Calculated properties

r2SCAN gives platinum at an interstitial site in C-type La$_2$O$_3$ (remark: the guest may have taken a host atom's site) a Q$_{Bader}$(Pt), q = -2 of -1.11 e. r2SCAN predicts that platinum at an interstitial site in zinc-blende ZnSe [F$\bar{4}$3m, no. 216] has a Q$_{Bader}$(Pt), q = +2 of -0.06 e, a Q$_{Bader}$(Pt), q = +1 of -0.28 e and a Q$_{Bader}$(Pt), q = 0 of -0.43 e.